Computed values

Calculations on a (110)-oriented cubic SrCaSn surface (F-43m, no. 216) (10.9 Å thick layer) with HSE06 yield a mean NN distance of 3.280 angstrom, a height difference between the highest and lowest nuclei in the film of 8.499 angstrom and a shortest interatomic distance of 3.219 angstrom.
Calculations on a (100)-oriented tetragonal LaNb2Al4 surface (I4/mmm, no. 139) (14.0 Å thick layer) with r²SCAN yield a mean NN distance of 2.756 angstrom, a height difference between the highest and lowest nuclei in the film of 13.11 angstrom and a shortest interatomic distance of 2.653 angstrom.
With PBEsol, we obtain for the (110) surface of MnAuCuAl (F-43m) (4.3 Å film) a mean NN distance of 2.599 angstrom, a height difference between the highest and lowest nuclei in the film of 2.326 angstrom and a shortest interatomic distance of 2.572 angstrom.
With r²SCAN, we obtain for a (100)-oriented orthorhombic ZrCoSi surface (Pnma, no. 62) (16.0 Å thick layer) a mean NN distance of 2.412 angstrom, a height difference between the highest and lowest nuclei in the film of 15.55 angstrom and a shortest interatomic distance of 2.186 angstrom.
Calculations on a (100) film of Hf4Fe (about 12 Å thick, with Zr for the outermost Hf) with PBEsol yield a mean NN distance of 2.633 angstrom, a thickness d from the bottommost to the topmost atom of 10.50 angstrom and a minimum distance d_min from a substitution site to any atom in the rest of the slab of 2.963 angstrom.
Calculations on a (001)-oriented monoclinic Au2Ga5 surface (C2/c, no. 15) (12.3 Å thick layer) with PBEsol yield a mean NN distance of 2.590 angstrom, a height difference between the highest and lowest nuclei in the film of 10.60 angstrom and a shortest interatomic distance of 2.528 angstrom.
With r²SCAN, we obtain for a (100)-oriented tetragonal YPt2Cu surface (I4/mmm, no. 139) (8.2 Å thick layer) a mean NN distance of 2.766 angstrom, a height difference between the highest and lowest nuclei in the film of 6.568 angstrom and a shortest interatomic distance of 2.681 angstrom.
With r2SCAN+D3(BJ), we obtain for a 2D sheet of trigonal Nb2CSTe (P3m1, no. 156) (1 layer thick) a mean NN distance of 2.408 angstrom, a thickness d from the bottommost to the topmost atom of 5.973 angstrom and an a-axis length of 3.337 angstrom.
With r²SCAN, we obtain for a (010)-oriented orthorhombic WSi2C3 surface (Imm2, no. 44) (4.8 Å thick layer) a mean NN distance of 1.817 angstrom, a height difference between the highest and lowest nuclei in the film of 3.370 angstrom and a shortest interatomic distance of 1.756 angstrom.
With PBEsol, we obtain for a (010)-oriented monoclinic In3BiTe surface (P2_1/m, no. 11) (9.4 Å thick layer) a mean NN distance of 2.926 angstrom, a height difference between the highest and lowest nuclei in the film of 7.840 angstrom and a shortest interatomic distance of 2.849 angstrom.
With PBEsol, we obtain for a (10-10) film of HfRhAs (about 11 Å thick (on the ordered crystal's own axes), with Ti for the outermost Hf) a mean NN distance of 2.527 angstrom, a thickness d from the bottommost to the topmost atom of 9.870 angstrom and a minimum distance d_min from a substitution site to any atom in the rest of the slab of 2.511 angstrom.
With r²SCAN, we obtain for a (100)-oriented monoclinic RhIr2Te6 surface (C2/m, no. 12) (10.0 Å thick layer) a mean NN distance of 2.594 angstrom, a height difference between the highest and lowest nuclei in the film of 8.469 angstrom and a shortest interatomic distance of 2.535 angstrom.
Calculations on a (11-20)-oriented trigonal ordered CaAuP0.5Sb0.5 surface (P3m1, no. 156) (6.7 Å thick layer) with PBEsol yield a mean NN distance of 2.655 angstrom, a height difference between the highest and lowest nuclei in the film of 5.534 angstrom and a shortest interatomic distance of 2.362 angstrom.
Calculations on a (10-10)-oriented trigonal Cd5ZnSe6 surface (P31m, no. 157) (12.8 Å thick layer) with r²SCAN yield a mean NN distance of 2.551 angstrom, a height difference between the highest and lowest nuclei in the film of 11.25 angstrom and a shortest interatomic distance of 2.425 angstrom.
With PBEsol, we obtain for a (100)-oriented tetragonal NiIn3 surface (P4_2/mnm, no. 136) (6.8 Å thick layer) a mean NN distance of 2.594 angstrom, a height difference between the highest and lowest nuclei in the film of 5.237 angstrom and a shortest interatomic distance of 2.406 angstrom.
Calculations on a (100)-oriented orthorhombic Li2SnO3 surface (Cmc2_1, no. 36) (5.0 Å thick layer) with PBEsol yield a mean NN distance of 1.896 angstrom, a height difference between the highest and lowest nuclei in the film of 3.400 angstrom and a shortest interatomic distance of 1.855 angstrom.